First-principles data

## WMoSiGe3 (Cm), (010)-oriented surface, 4.9 Å film
r2SCAN results
work function φ: 4.78 eV

## NaIn2I3 (Immm)
PBEsol results
remark: without LO-TO splitting
maximum zone-center phonon frequency (no LO-TO splitting): 130 cm^-1

## Pd4Au3Al (I4/mmm), neutral Pd vacancy, 32-atom cell, from the pure elements
r2SCAN results
E_form: 1.08 eV

## InGa4AsSb4 (R3m), neutral As-on-Sb antisite (site 4 of 4), 30-atom cell, from the pure elements
PBEsol results
E_form: -0.18 eV

## Hf2Zr2TaS10 (P-3m1)
r2SCAN+D3(BJ)-ATM results
DOS within ~0.4 eV of EF: 0.202 states/eV per atom

## calcium nickel germanide (Ca2Ni2Ge) (C2/c), (010)-oriented surface, 11.0 Å film
SevenNet-l3i5 (machine-learned potential) results
surface formation energy: 0.80 J/m2

## B19 TiAu (Pmma), (100) surface, 4.6 Å film
PBEsol results
surface formation energy: 1.72 J/m2

## intermetallic Fe3CoNi (R3m)
PET-OMat-S (machine-learned potential) results
remark: not the ground state
average volume per atom: 11.4 Å^3/atom

## intermetallic Mn8Co3NiAl4 (P-43m)
r2SCAN results
remark: doubtful: it includes the strain energy of another functional's geometry
ΔHf: -0.11 eV/atom

## yttrium iridium gallium silicide (YIr2GaSi) (P4/nmm), Lu-for-Y substitution, 1 in 8
r2SCAN results
unit-cell parameter a: 4.065 Å
lattice constant c: 10.32 Å
average distance from the impurity site to the 16 nearest atoms: 3.175 Å
relative variation of the volume per atom: -0.332 %

## KNaCdSnS4 (I-4), (100)-oriented surface, 17.4 Å film
HSE06 results
calculated smallest valence-to-conduction band gap at the same k-point: 2.936 eV

## intermetallic Sc3PdGa2 (P4/mmm), (101)-oriented surface, 12.6 Å film
MS0 results
remark: doubtful: it includes the strain energy of another functional's geometry
surface formation energy: 1.62 J/m2